Calculated properties

| Compound | Space group | Functional | Bulk modulus B0 [GPa] |
|---|---|---|---|
| rhombohedral LaYPS | #160 | GGA-PBEsol | 89 |
| trigonal Mg4SiGeO8 | #156 | r²SCAN | 122 |
| monoclinic Zn3SeTe2 | #9 | PET-OMat-S (machine-learned potential) | 47 |
| ScPd6Pb2 | P-62m | PET-OMAD-S (machine-learned potential) | 126 |
| Pt8PdCu2 | C2/m | EAM (force field) | 266 |
| Ag2HgBr4 | I-4 | PBEsol0 | 12 |
| KAgC2 | P4/mmm | GGA-PBEsol | 34 |
| cubic SnSi5N8 | #216 | GGA-PBEsol | 275 |
| orthorhombic NiPtAl | #62 | EAM (force field) | 167 |
| hexagonal dipalladium silicide | - | GGA-PBEsol | 204 |
| orthorhombic La4CoSb2 | #65 | HSE | 48 |
| tetragonal La2NiAl4Ge2 | #139 | PET-OMat-S (machine-learned potential) | 71 |
| monoclinic BaSrY2O5 | #8 | r²SCAN | 111 |
| Ti4GeSi | P4/mcc | GGA-PBEsol | 144 |
| trigonal Au7In3 | #165 | PET-MAD-S 1.6 (machine-learned potential) | 88 |
| tetragonal Cu2HgSiS4 | #121 | GGA-PBEsol | 85 |
| orthorhombic La2Zn2Al3 | #63 | SevenNet-0 (machine-learned potential) | 59 |
| tetragonal Ti5MnRh4 | #123 | PET-OMat-S (machine-learned potential) | 181 |
| trigonal FeCo3Ni8 | #162 | MACE-MPA-0 (machine-learned potential) | 207 |
| rhombohedral Y4Ru2Ag | #166 | PET-OMat-S (machine-learned potential) | 78 |
| Sc3RhGa3Si2 | P-62m | GGA-PBEsol | 119 |
| tetragonal VRu3Ge2 | #123 | GGA-PBEsol | 244 |
| HfNbCoSi2 | C2/m | GGA-PBEsol | 197 |
| Sr2IrGe | Amm2 | MACE-MPA-0 (machine-learned potential) | 40 |
| tetragonal NaLi2AgI4 | #121 | GGA-PBEsol | 17 |
| BaScZn2 | P4/mmm | PET-OMAD-S (machine-learned potential) | 43 |
| monoclinic Zn2ZrF8 | #12 | PET-MAD-S 1.6 (machine-learned potential) | 70 |
| cubic Ba3CaO4 | #221 | HSE | 81 |
| monoclinic Ba2CN2Br2 | #12 | GGA-PBEsol | 36 |
| RbCdSbBr3Cl3 | P1 | r²SCAN | 13 |
| Sr4PbS5 | I4/m | GGA-PBEsol | 55 |
| monoclinic Ni2PtAuBi6 | #6 | r²SCAN | 65 |